Computed values

- the gas-phase dissociative ionization e⁻ + SnHBr3 → SnHBr2⁺ + Br + 2 e⁻: r2SCAN-D4//ωB97X-D3(BJ) (remark: not checked against measurements) 0 K thermochemical limit for the reaction 11.16 eV